Within AM05, Sb substituting for Si in FeB-type TiSi (Pnma) (12.5% Sb) is found to have a density of electronic states g(E) within roughly 0.4 eV on either side of the Fermi level of 0.457 states/eV per atom. Neutral silicon on the titanium site in HfSi4Ti (Amm2) (calculated in a cell of 30 atoms) was studied in PBE, where its mean radial displacement of the defect's first coordination shell (positive outward) equals 0.001 Å and its displacement d_max of the most displaced host atom equals 0.079 Å. Within PET-OMat-S (machine-learned potential), the neutral selenium vacancy (site 2 of 3) in a sheet of SSb4Se5 (20-atom supercell, elemental reference states) is found to have a formation enthalpy of 1.43 eV. An arsenic dopant on a sulfur site (7-fold site) in K6S4Zn (P63mc) (dopant: As, 12.5%) was studied in TPSS, where its net spin magnetic moment per cell equals 0.999 Bohr magnetons and its highest spin magnetic moment among all atomic sites equals 0.327 Bohr magnetons. A bismuth dopant on a tin site (next to 3 Se and 3 Te) in S2SeSn2Te (P3m1) (-0.75% biaxial strain in the (0001) plane (indexed on the ordered cell), 25% Bi doping) was studied in LDA, where its density of electronic states g(E) within roughly 0.4 eV on either side of the Fermi level equals 0.321 states/eV per atom. Within r2SCAN, a vanadium dopant on a molybdenum site in a sheet of MoSe2 (dopant: V, 25%) is found to have an out-of-plane distance between the outermost atoms of 3.349 Å, a doped-site bond distance d_avg, averaged over the 6 nearest neighbours of 2.491 Å and a change in the in-plane area per atom of 0.561 %. Within RPBE, a sheet of SnBiSbTe4 (R3m) (1 layer) (remark: doubtful) is found to have an E_vac − E_CBM of 3.94 eV. The (100) face of InN6Sc5 (C2/m) (6.8 Å slab) was studied in r2SCAN, where its computed E_gap equals 1.21 eV.